Simulation summary

Q: What does DFT (r2SCAN) give for monoclinic V₈MoTc₂ in C2/m?
A: The shear modulus is 69 GPa and the Young's modulus is 188 GPa.